First-principles data

Task: estimate the mTASK result for Ti9In3O2 (P-3m1).
Answer: density of states within about 0.4 eV of the Fermi energy 0.807 states/eV per atom

Q: What does DFT-r2SCAN give for AlGa5PNAs4 (Cm, no. 8)?
A: The E_form is -0.4 eV/atom.

Task: estimate the mBEEF result for a zirconium dopant on a hafnium site (Zr_Hf) in HfYGe (P4/nmm, no. 129) (1 in 8).
Answer: density of states within about 0.4 eV of the Fermi energy 0.714 states/eV per atom

Q: What does HSE12s give for a (11-20)-oriented potassium lanthanum sulfide surface (R-3m, no. 166) (6.4 Å film)?
A: The computed Eg^dir is 2.730 eV.

Q: What does DFT (LDA) give for an antimony dopant on a tungsten site (Sb_W) (site 3 of 3) in MoW3S2Te6 (Pmm2, no. 25) (1 in 6) (remark: doubtful: it includes the strain energy of another functional's geometry)?
A: The substitution energy E_sub is 2.7 eV.

Task: estimate the DFT-HSE06 result for Zn2CdS2Se (P6_3mc, no. 186).
Answer: unit-cell parameter a 4.002 angstrom and length of lattice vector c 19.75 angstrom

Q: What does PET-OMat-S (machine-learned potential) give for In4AuNi (P4/mmm, no. 123)?
A: The modulus of rigidity (Hill average) is 26.81 GPa, the Hill Young's modulus EH is 69.99 GPa, the C11 is 95.03 GPa, the C12 is 39.87 GPa, the C13 is 44.71 GPa and the C33 is 90.10 GPa.

Q: What does DFT-HSE06 give for bcc molybdenum?
A: The density of states within about 0.4 eV of the Fermi energy is 0.472 states/eV per atom.

Task: estimate the DFT-r2SCAN result for CrTa5 (Cmmm, no. 65).
Answer: density of states within about 0.4 eV of the Fermi energy 1.114 states/eV per atom

Task: estimate the DFT-PBEsol result for a (1 1 0)-oriented Ni4Rh surface (I4/m, no. 87) (4.0 Å film).
Answer: work function Φ 4.6 eV

Q: What does DFT-r2SCAN give for La4SiAs2Se (P2/m, no. 10)?
A: The E_form is -1.7 eV/atom.

Q: What does PET-OMAD-S (machine-learned potential) give for Sn substituting for As in CaRu2As2 (I4/mmm) (1 in 10)?
A: The substitution energy E_sub is 1.0 eV.

Q: What does BLYP give for a cadmium dopant on a copper site (Cd_Cu) in 3R beta-CuCNS (6.25% Cd)?
A: The total magnetization of the cell is 1 μ_B and the largest single-site spin moment (m_max) is 0.270 μ_B.

Task: estimate the HSEsol result for Hg2Cd3S3Se2 (C2, no. 5).
Answer: computed Eg^dir 0.996 eV and mh* (harmonic average over directions) 0.216 m_0

Q: What does DFT-PBEsol give for a neutral tantalum-site vacancy (V_Ta) (site 2 of 3) in Ta6CN2 (P-3m1, no. 164) (36-atom cell)?
A: The density of states within about 0.4 eV of the Fermi energy is 0.410 states/eV per atom.

Q: What does PET-MAD-S 1.6 (machine-learned potential) give for Al2NbTa2 (P4/mbm, no. 127)?
A: The modulus of rigidity (Hill average) is 111.3 GPa, the Hill Young's modulus EH is 272.3 GPa, the C11 is 296.1 GPa, the C12 is 95.47 GPa, the C13 is 110.5 GPa and the C33 is 251.5 GPa.